Computed values

## Mo4Co2C (Fd-3m)
GGA-PBEsol results
shear modulus: 127 GPa
Young modulus: 333 GPa